{"compound": "YZr2Rh4Zn", "space_group": "R-3m, no. 166", "method": "PET-MAD-S 1.6 (machine-learned potential)", "remark": "without LO-TO splitting", "highest optical phonon frequency at Γ [1/cm]": 215}
{"compound": "Mg2Hg2S3Se", "space_group": "R-3m", "system": "on the lattice of Mg2Sn2S3Se", "method": "r²SCAN", "density of states within about 0.2 eV of the Fermi energy [states/eV per atom]": 0.169}
{"compound": "GaAl5As6", "space_group": "Pmm2", "system": "+2.4% biaxial strain in the (001) plane", "method": "PET-OMAD-S (machine-learned potential)", "V/N [Å³ per atom]": 23.4}
{"compound": "scheelite SrWO4", "system": "under +3% shear between [001] and [100]", "method": "evGW0@PBEsol", "theoretical Eg^dir [eV]": 7.090}